- WMoSn (space group I4/mmm), Nb substituting for Mo, 1 in 10: DFT (r2SCAN) density of states within about 0.4 eV of the Fermi level 0.371 states/eV per atom